First-principles data

At the PET-MAD-S 1.6 (machine-learned potential) level, PbSi4CGe4 [R3m] shows a volume per atom of 20.8 Å³/atom.